DFT results

* MgZn₅O₆ (No. 156): PET-MAD-S 1.6 (machine-learned potential) mean atomic volume 11.8 Å3/atom
* palmierite-type Sr₃P₂O₈, (0001) biaxial strain, ε = -0.8%: MACE-MPA-0 (machine-learned potential) ΔE vs. the undeformed cell 0.920 meV atom⁻¹, average of the two in-plane principal stresses (tension taken as positive) -1.403 GPa
* Na₃In (No. 139), external pressure of 6 GPa: LDA theoretical band-gap energy 0.00 eV
* Si₅C₃Ge₂ (No. 160): PET-OMAD-S (machine-learned potential) (remark: without LO-TO splitting) highest optical phonon frequency at Γ 760 cm-1
* Ca2Si3C (R32), +1.2% uniaxial strain along [1-100]: PBE mean atomic volume 18.0 Å3/atom
* V₂CN (No. 123), (110) plane strained biaxially by -2.4%, remaining dimensions unchanged: PBE wavenumber of the lowest-lying optical phonon at the Brillouin zone centre (negative if imaginary) 182.9 cm-1
* ordered In₀.₅Al₀.₅Se₀.₅Te₀.₅ (No. 156): LDA (remark: doubtful: it includes the strain energy of another functional's geometry) formation energy from the elements -0.39 eV atom⁻¹
* LiScS₂ (No. 156), same cell size and shape as LiAlS₂: MACE-MPA-0 (machine-learned potential) (remark: without LO-TO splitting) highest optical phonon frequency at Γ 450 cm-1
* Sr₂RuSnO₆ (No. 87), uniaxially strained by -0.8% along [001]: PBE lattice parameter a 5.691 Å, lattice parameter c 8.130 Å, density 6.194 g/cc, average nearest-neighbor distance ⟨d_NN⟩ 2.129 Å, minimum first-shell distance around Ru 1.969 Å, longest Ru–X distance (X = first-shell neighbor) 2.043 Å
* thorium dodecaboride (ThB₁₂) (No. 225), external pressure of 5 GPa: r2SCAN mean atomic volume 8.3 Å3/atom
* Au₂Ag (No. 194), same cell size and shape as Au₂Cu: PBEsol average nearest-neighbor distance ⟨d_NN⟩ 2.607 Å, mean distance between the silver site and the 11 closest atoms 2.768 Å
* HfTaMoC₃ (No. 15): PBE lattice parameter a 5.514 Å, cell parameter along the b axis 9.525 Å, lattice parameter c 5.501 Å, density 11.99 g/cc, average nearest-neighbor distance ⟨d_NN⟩ 2.218 Å, cell angle beta (conventional cell) 109.5 degrees